A pair made of Hf-site W and Hf-site Sc in monoclinic HfO2 (charge 0, spin 1/2, about C1 symmetry, nucleus: O with 1 W at 1.92 Å and 2 Hf at 2.15 to 2.18 Å, 1.92 Å from the atom with the most spin) was studied in hybrid DFT (HSE06) (remark: the sign means little, as η is near 1), where its ¹⁷O C_Q equals -2.52 MHz and its EFG asymmetry (V_xx − V_yy)/V_zz equals 0.95.